Calculations on an unsupported 6-cation-layer Hf0.5Zr0.5O2 (-111) slab cleaved from the monoclinic P21/c phase (Hf and Zr in alternate planes, bare, doped with 1 Ce for Hf per 44 Å² cell, dopants in the outermost cation layer) with PBEsol on r²SCAN+rVV10 geometries (remark: the same calculation in r2SCAN+rVV10 missed its lab check) yield a Ce segregation energy from the middle of the slab, negative values favourable of -1.000 eV per Ce.
With r²SCAN+rVV10 with HSE06 band edges, we obtain for the point defect As_Cd in ordered Mg0.75Cd0.25Te (space group P-43m) (ordered alloy, at the chemical-potential limit that minimizes the defect formation energy, μ_As = 0 eV and μ_Cd = -0.94 eV referenced to the elements) (remark: not checked against measurements) a defect formation energy of the +1 charge state for E_F at the valence band edge of 0.12 eV, a defect formation energy of the 0 charge state for E_F at the valence band edge of 1.75 eV, a defect formation energy of the -1 charge state for E_F at the valence band edge of 3.80 eV, a defect formation energy of the -2 charge state for E_F at the valence band edge of 6.58 eV and a defect formation energy with E_F halfway between the VBM and CBM of 1.50 eV.
Calculations on a surface Hf atom (bonded to 5 O and F, and to O of the adsorbate; 3.3 Å below the adsorbate-free surface's top heavy atom) beside reacted HCOOH (split into CHO2 (on Hf) and H (on O)) on amorphous HfO2 with 6.7 F atoms/nm² (θ = 0.84 nm⁻²) with HSE06 ΔSCF on r²SCAN+rVV10 geometries (remark: its lab check passed, but had no case like this; one small patch, and a learned potential made the glass; the surface is metastable, as it has a lower form; its calibration, in a metal, may not carry over; other products may be lower; less sure for a transition metal in a compound) yield a Hf 4f7/2 binding energy (referenced to the vacuum level of the adsorbate-free surface, calibrated to one measured line) of 22.55 eV.
Calculations on aqueous Si-Ge scission with the HF/H3O⁺ pair as the etchant (SiH3-GeH3 cluster for SiGe) (3 additional explicit water molecules, 1 M preassociated etchant, alternative associative pathway, not the lowest path found) with ωB97M-V/C-PCM//B3LYP-D4 (remark: this method missed its lab check; ωB97M-V's barriers for Ge and SiGe are far above those from measured etch rates) yield an effective activation Gibbs energy at 25 °C (maximum rise above the lowest preceding minimum, reactants included) of 162.5 kJ mol⁻¹.
Calculations on the point defect Os_Zr in baddeleyite (zirconium(IV) oxide) (charge +2, spin 1, about C1 symmetry, nucleus: Zr with 7 O at 2.04 to 2.27 Å, 3.46 Å from the atom with the most spin) with DD-PBE0 on HSE06 geometries yield an integrated spin magnetization in the atom's Voronoi volume of 0.004 electrons.
With rev-vdW-DF2, we obtain for CCHCHC adsorbed on the Al/Ru-terminated RuAl(110) surface a total net Bader charge summed over the adsorbate atoms of -1.42 e, an adsorption-induced work function change at a coverage of one adsorbate per 1.01 nm² of -0.29 eV and a highest harmonic vibrational frequency of the adsorbate of 3048 cm⁻¹.
Calculations on interstitial F near the interface of amorphous HfO2 on amorphous InGa3Zn2O8 (5.4 Å into the amorphous InGa3Zn2O8 from interface 1, bonded to 1 Ga at charge +1, bonded to 2 Zn at charge -1) with TASK (remark: one site in one model; shallow levels aren't counted; includes a wider rearrangement of the stack; the defect moves or rebonds away from this site) yield a stable charge state q at E_F = E_V (amorphous InGa3Zn2O8) of 1 e and a stable charge state at the CBM of amorphous InGa3Zn2O8 of -1 e.
With HSE06 on r²SCAN geometries, we obtain for an O atom (bonded to 1 In and 3 Zn; 1.58 Å from the defect) at an O vacancy with one H 3.7 Å away (charge +1; as H on metal; the missing O was bonded to 3 In and 2 Zn; the metals nearest to the vacant site are Zn at 2.2 Å, In at 2.2 Å, In at 2.3 Å, In at 2.5 Å and Zn at 2.5 Å) in amorphous In-Ga-Zn-O (In:Ga:Zn = 2:1:3) (remark: such values missed their lab check; a learned potential made the glass) a ¹⁷O quadrupolar coupling constant C_Q of -3.28 MHz.
Calculations on C on Si's site next to Ti on Si's site in beta-Si3N4 (space group P63/m) (net spin 0 μB at charge -2 and 1 μB at charge -3, in a metastable form at charge -3) with DD-r²SCAN (remark: the spin is unsure; such barriers missed their lab check, and real ones can be far lower) yield a height of the crossing point above the initial-state minimum in the configuration coordinate diagram, electron capture at q = -2 of 0.18 eV and an E_b (Marcus), electron capture, q = -2 of 0.17 eV.
Calculations on the dissociative ionization channel SbCl3(thf) + e⁻ → SbCl2(thf)⁺ + Cl + 2 e⁻ in the gas phase (thf: tetrahydrofuran) with B2GP-PLYP-D3(BJ)//ωB97X-D3(BJ) (remark: not checked against measurements) yield a thermochemical threshold E_th(0 K) of 9.73 eV.
Calculations on layered hexagonal (held flat) ZnO with Ti on 4.17% of the cation sites and compensating vacancies on 4.17% of the cation sites (stress-free, one quasi-random Zn44Ti2O48 cell) with HSE06 on r²SCAN+rVV10 geometries (remark: not checked against measurements) yield a ΔE_v relative to wurtzite (anion alignment) of -0.27 eV and a conduction-band offset relative to the wurtzite phase, aligned at the anions of 0.05 eV.
Calculations on V impurity at the Sigma 3 (112) symmetric tilt boundary about [1-10] in bcc Mo (area per solute atom of 0.73 nm²) with PBEsol (remark: the same calculation in r2SCAN missed its lab check) yield a min E_seg vs. substitutional solute in bulk Mo (E_seg < 0: segregation favored) of 0.11 eV.
With r²SCAN on r²SCAN+rVV10 geometries, we obtain for a Si atom (bonded to 2 H and 2 I) of intact adsorbed SiH2I2 on bare GaN(10-10) (coverage 1.01 per nm²) (remark: at best metastable, as a reacted form is lower) a Bader charge on Si in the ground state of 2.31 e.
Calculations on a surface Cu atom (bonded to H and 8 Cu, and to Si of the adsorbate; 0.1 Å above the adsorbate-free surface's top heavy atom) beside reacted SiHCl3 (split into Cl2HSi (on Cu) and Cl (on Cu)) on bare Cu(100) (coverage 0.99 per nm²) with r²SCAN+rVV10 (remark: other products may be lower) yield a Cu-H bond distance of 1.67 angstrom, a min. Cu-Cu bond distance of 2.49 angstrom, a d_max(Cu–Cu) of 2.65 angstrom and a substrate–adsorbate bond distance d(Cu–Si) of 2.39 angstrom.
Calculations on rutile-structured TiO2 with Ti-site co-substitution of 1 Sc and 1 Sb per 16-f.u. supercell (energetically lowest arrangement found, zero-stress geometry, Fmm2, a_rutile ≤ b_rutile, monodomain at 0 K, strain-clamped) with PBEsol (remark: the same calculation in r2SCAN+rVV10 missed its lab check; a very soft mode makes the permittivity uncertain along one axis; functionals disagree over twofold along one direction; functionals disagree on whether it's polar; the cell is polar, so this may be a frozen ferroelectric's response; undoped rutile TiO2 comes out much too soft) yield a lowest principal value of the static dielectric constant κ of 214, an intermediate principal component of the diagonalized static dielectric tensor of 320 and a static relative permittivity ε_r (maximum principal value) of 1030.
With RPBE//r²SCAN+rVV10, we obtain for the reaction HF(g) → F(surface) + 1/2 H2(g) on F-adsorbed W(100) (θ = 15.0 F/nm², initially adsorbate-free surface) (0.80 nm² surface cell) (remark: r2SCAN+rVV10 missed its lab check; r2SCAN+rVV10's magnetism here may be an artefact) an avg. reaction energy, zero to current coverage of -1.09 eV.